Calculated properties

crystal & space group & system & functional & result \\
\hline
face-centered cubic Pd & - & at 5 GPa & DFT-r2SCAN & electron-phonon coupling strength λ 0.371; electronic mean free path ℓ at room temperature 8.418 nm \\
ordered Al0.75In0.25 & Pm-3m & - & DFT-r2SCAN & density of states N(E) averaged over approximately EF ± 0.4 eV 0.420 states/eV per atom \\